r2SCAN+rVV10//rev-vdW-DF2 predicts that the reaction CH3CH2OH* → CH2CH2OH* + H* on Ru(0001) precovered with 1.3 hfac per nm² (1.59 nm² cell, hfac: hexafluoroacetylacetonate) (remark: the same calculation in rev-vdW-DF2 missed its lab check on clean surfaces' barriers; the clean surface's cell may differ in width) has a transition-state destabilization relative to the clean surface, both energies referenced to the gas (positive = less stable) of -0.28 eV. optB88-vdW//rev-vdW-DF2 predicts that Rh(hfac)(CO)2* → Rh(CF3C(O)CC(CF3)O)(CO)2* + H* on Rh(211) with 5.6 NH nm⁻² preadsorbed (1.78 nm² cell, hfac: hexafluoroacetylacetonate) (remark: the same calculation in rev-vdW-DF2 missed its lab check on clean surfaces' barriers; it binds differently on the clean surface) has a transition-state destabilization relative to the clean surface, both energies referenced to the gas (positive = less stable) of 1.27 eV. RPBE//rev-vdW-DF2 gives dissociation of adsorbed H2O2 into 2 adsorbed OH on Ir(111) at an O precoverage of 9.7 nm⁻² (simulation cell of 1.03 nm² in the surface plane) (remark: a structure isn't fully relaxed; the layer rearranges into a higher form than its reference, and a lower one may exist; the search may have missed a lower arrangement of the layer) a transition-state destabilization relative to the clean surface, both energies referenced to the gas (positive = less stable) of 0.51 eV. r2SCAN+rVV10//rev-vdW-DF2 predicts that the reaction Ru(C6H6)(chd)* → Ru(cyclo[CCHCHCHCHCH])(chd)* + H* on Al-terminated RuAl(100) precovered with 1.9 CH3CH(CH2)CH3 per nm² (1.61 nm² cell, chd: 1,3-cyclohexadiene) (remark: the same calculation in rev-vdW-DF2 missed its lab check on clean surfaces' barriers; the barrier may be too low, as DFT didn't follow the whole path; it binds differently on the clean surface) has a transition-state destabilization relative to the clean surface, both energies referenced to the gas (positive = less stable) of -0.30 eV. RPBE//rev-vdW-DF2 predicts that the dissociation of adsorbed Si3H8 into adsorbed SiH3SiH2SiH2 and H on CH2CHCH2-precovered Ni/Si-terminated NiSi(111) (1.7 CH2CHCH2/nm²) (simulation cell of 1.16 nm² in the surface plane) (remark: the saddle has no imaginary mode on a rigid slab; the saddle is mainly another motion than the bond's breaking; it binds differently on the clean surface) has a transition-state destabilization relative to the clean surface, both energies referenced to the gas (positive = less stable) of 0.17 eV. optB88-vdW//rev-vdW-DF2 gives the surface reaction Ti(CH3)Cl3(ad) → Ti(CH3)Cl2(ad) + Cl(ad) on the Si termination of C54-TiSi2(111) in the presence of 17.6 preadsorbed Ti atoms per nm² (simulation cell of 1.36 nm² in the surface plane) (remark: the same calculation in rev-vdW-DF2 missed its lab check on clean surfaces' barriers; the program warned about an electronic state; the clean surface's value is doubtful) a transition-state destabilization relative to the clean surface, both energies referenced to the gas (positive = less stable) of -4.99 eV. r2SCAN+rVV10//rev-vdW-DF2 gives Al(CH3)2Cl* → Al(CH3)Cl* + CH3* on hfac-precovered (2.2 nm⁻²) Al-terminated θ-CuAl2(001) (1.83 nm² cell, hfac: hexafluoroacetylacetonate) (remark: the same calculation in rev-vdW-DF2 missed its lab check on clean surfaces' barriers; the layer has a lower arrangement that the search missed; counts from the reactant's rearranged layer; the top may be too high, as its layer is in a higher form than the reactant's; the search may have missed a lower arrangement of the layer; it binds differently on the clean surface; the clean surface's cell may differ in width) a transition-state destabilization relative to the clean surface, both energies referenced to the gas (positive = less stable) of 0.59 eV. RPBE//rev-vdW-DF2 gives the reaction Ni(CH2CHCH2)(Cp)* → Ni(CH2CHCH)(Cp)* + H* on Si-terminated NiSi2(111) precovered with 5.2 H per nm² (1.15 nm² cell) (remark: it binds differently on the clean surface) a transition-state destabilization relative to the clean surface, both energies referenced to the gas (positive = less stable) of 0.08 eV. RPBE//rev-vdW-DF2 gives Si3H8(ads) → SiH3SiH2SiH2(ads) + H(ads) on Si-terminated tetragonal MoSi2(112), C6H6-precovered at 1.8 nm⁻² (simulation cell of 1.65 nm² in the surface plane) (remark: the clean surface's cell may differ in width) a transition-state destabilization relative to the clean surface, both energies referenced to the gas (positive = less stable) of 0.33 eV. r2SCAN+rVV10//rev-vdW-DF2 predicts that AlH(CH3)2* → Al(CH3)2* + H* on Sc-precovered Al/Sc-terminated Al3Sc(111) (10.3 Sc/nm²) (simulation cell of 1.16 nm² in the surface plane) (remark: the same calculation in rev-vdW-DF2 missed its lab check on clean surfaces' barriers; may include the slab's own magnetism; the clean surface was searched harder than the layer; the clean surface's value is doubtful) has a transition-state destabilization relative to the clean surface, both energies referenced to the gas (positive = less stable) of -0.89 eV. optB88-vdW//rev-vdW-DF2 predicts that the reaction (CH3)2NNH2* → CH3N(CH2)NH2* + H* on Mo(110) with 1.1 toluene per nm² preadsorbed (simulation cell of 1.75 nm² in the surface plane) (remark: the same calculation in rev-vdW-DF2 missed its lab check on clean surfaces' barriers; the clean surface's cell may differ in width) has a transition-state destabilization relative to the clean surface, both energies referenced to the gas (positive = less stable) of 0.17 eV. optB88-vdW//rev-vdW-DF2 predicts that the reaction SiH3CH3* → SiH2CH3* + H* on Ru/Si-terminated CsCl-type RuSi(110) precovered with 13.4 O per nm² (simulation cell of 0.97 nm² in the surface plane) (remark: the same calculation in rev-vdW-DF2 missed its lab check on clean surfaces' barriers; the layer has a lower arrangement that the search missed; the surface itself rearranges; counts from the reactant's rearranged layer; the top may be too high, as its layer is in a higher form than the reactant's; may include a further rebuilding of the surface; the barrier may be too low, as DFT didn't follow the whole path; it binds differently on the clean surface) has a transition-state destabilization relative to the clean surface, both energies referenced to the gas (positive = less stable) of 2.12 eV. optB88-vdW//rev-vdW-DF2 gives the reaction SiH2Cl2* → SiHCl2* + H* on Co/Si-terminated CoSi(100) precovered with 3.2 Me-amd per nm² (1.56 nm² cell, Me-amd: N,N'-dimethylacetamidinate) (remark: the same calculation in rev-vdW-DF2 missed its lab check on clean surfaces' barriers; the layer has a lower arrangement that the search missed; only an estimate, as no saddle converged; it binds differently on the clean surface; the clean surface's cell may differ in width) a transition-state destabilization relative to the clean surface, both energies referenced to the gas (positive = less stable) of 0.80 eV. r2SCAN+rVV10//rev-vdW-DF2 predicts that the reaction Si2Cl6* → 2 SiCl3* on Ni-terminated δ-Ni2Si(100) (axes b < a < c) precovered with 3.8 Cl per nm² (simulation cell of 1.05 nm² in the surface plane) (remark: the same calculation in rev-vdW-DF2 missed its lab check on clean surfaces' barriers; the barrier may be too high, as the path starts above the reactants' lowest state; the surface itself rearranges; the layer rearranges into a higher form than its reference, and a lower one may exist; only an estimate, as no saddle converged; the clean surface's value is doubtful) has a transition-state destabilization relative to the clean surface, both energies referenced to the gas (positive = less stable) of -0.11 eV. rev-vdW-DF2 predicts that the surface reaction Rh(CH2CHCH2)(CO)2(ads) → Rh(CH2CHCH)(CO)2(ads) + H(ads) on RhAl(110) (Al/Rh termination, Al precoverage 15.8 nm⁻²) (simulation cell of 1.01 nm² in the surface plane) (remark: this method missed its lab check on clean surfaces' barriers; the surface itself rearranges; it binds differently on the clean surface) has a transition-state destabilization relative to the clean surface, both energies referenced to the gas (positive = less stable) of 1.68 eV. RPBE//rev-vdW-DF2 gives the dissociation AlH(CH3)2* → Al(CH3)2* + H* on the mixed Al/Ni-terminated NiAl(110) surface precovered with 2.4 dmap per nm² (1.64 nm² cell, dmap: 1-dimethylamino-2-propoxide) (remark: the layer has a lower arrangement that the search missed; only an estimate, as no saddle converged; it binds differently on the clean surface; the clean surface's cell may differ in width) a transition-state destabilization relative to the clean surface, both energies referenced to the gas (positive = less stable) of 0.58 eV. RPBE//rev-vdW-DF2 gives the reaction PtF6* → PtF5* + F* on Si-terminated PtSi(011) (axes b < a < c) precovered with 2.5 H per nm² (simulation cell of 1.58 nm² in the surface plane) (remark: the clean surface's value is doubtful; further bonds break past the saddle) a transition-state destabilization relative to the clean surface, both energies referenced to the gas (positive = less stable) of -0.03 eV. optB88-vdW//rev-vdW-DF2 predicts that the reaction Co(Me-amd)2* + H* → Co(Me-amd)* + HMe-amd* on Si-terminated CoSi2(111) precovered with 8.1 H per nm² (1.49 nm² cell, HMe-amd: N,N'-dimethylacetamidine, Me-amd: N,N'-dimethylacetamidinate) (remark: the same calculation in rev-vdW-DF2 missed its lab check on clean surfaces' barriers; the layer has a lower arrangement that the search missed; the clean surface's cell may differ in width) has a transition-state destabilization relative to the clean surface, both energies referenced to the gas (positive = less stable) of 0.11 eV. rev-vdW-DF2 gives the decomposition of surface-bound SiHCl3 to surface-bound SiHCl2 and Cl on Si-terminated Mo3Si(110) bearing an Cl precoverage of 8.9 per nm² (simulation cell of 1.35 nm² in the surface plane) (remark: this method missed its lab check on clean surfaces' barriers; the saddle has no imaginary mode on a rigid slab; the surface itself rearranges; the layer rearranges into a higher form than its reference, and a lower one may exist; DFT didn't follow the whole path; the saddle is mainly another motion than the bond's breaking; it binds differently on the clean surface; the clean surface's value is doubtful) a transition-state destabilization relative to the clean surface, both energies referenced to the gas (positive = less stable) of 3.37 eV. RPBE//rev-vdW-DF2 predicts that the reaction SiH2I2* → SiH2I* + I* on Si-terminated tetragonal WSi2(112) precovered with 6.4 Br per nm² (1.24 nm² cell) (remark: the layer has a lower arrangement that the search missed; the surface itself rearranges; the layer rearranges into a higher form than its reference, and a lower one may exist; it binds differently on the clean surface) has a transition-state destabilization relative to the clean surface, both energies referenced to the gas (positive = less stable) of 2.69 eV.